DFT results

PET-OMat-S (machine-learned potential) predicts that MgNbFeAl (F-43m) has a shear modulus (Hill average) of 59.97 GPa, a Young's modulus (Hill average) of 157.1 GPa, an elastic constant C11 of 195.8 GPa, an elastic constant C12 of 108.4 GPa, an elastic constant C44 of 74.11 GPa and a Poisson's ratio (Hill average) of 0.310.